Calculated properties

Within GGA-PBEsol, PtIrNi2Si2 (space group P3m1, trigonal) is found to have a bulk modulus K of 186 GPa.

Within PET-OMat-S (machine-learned potential), RhCoP (space group P4/nmm, tetragonal) is found to have a bulk modulus K of 224 GPa.

Sc3Ir2Ga (space group P4/mmm, tetragonal) was studied in GGA-PBEsol, where its bulk modulus K equals 134 GPa.

BaLaZn2Si2 (space group P-3m1, trigonal) was studied in GGA-PBEsol, where its bulk modulus K equals 64 GPa.

antiperovskite Co3PdN was studied in GGA-PBEsol, where its bulk modulus K equals 245 GPa.

Zn7S2Se2Te3 (space group R3m, rhombohedral) was studied in PET-OMat-S (machine-learned potential), where its bulk modulus K equals 51 GPa.

Within PET-OMAD-S (machine-learned potential), PdCu4Sn (space group F-43m, cubic) is found to have a bulk modulus K of 131 GPa.

Within PET-OMat-S (machine-learned potential), CaNi2SiAs (space group I4mm, tetragonal) is found to have a bulk modulus K of 98 GPa.

Within MACE-MPA-0 (machine-learned potential), LiZn2GaS4 (space group I-42m, tetragonal) is found to have a bulk modulus K of 59 GPa.

Hf2TiSb (space group P4/mmm) was studied in GGA-PBEsol, where its bulk modulus K equals 122 GPa.

Li3Bi (space group Immm, orthorhombic) was studied in GGA-PBEsol, where its bulk modulus K equals 30 GPa.

NiCu2Sn2 (space group P-6m2, hexagonal) was studied in PET-OMat-S (machine-learned potential), where its bulk modulus K equals 105 GPa.

Within rVV10, SnMgTe2 (space group P3m1) is found to have a bulk modulus K of 26 GPa.

CuGaAl2 (space group Cmcm, orthorhombic) was studied in GGA-PBEsol, where its bulk modulus K equals 90 GPa.

Within PET-OMat-S (machine-learned potential), Fe4PdPt3 (space group I4/mmm, tetragonal) is found to have a bulk modulus K of 187 GPa.

VNi5 (space group Cmmm, orthorhombic) was studied in GGA-PBEsol, where its bulk modulus K equals 238 GPa.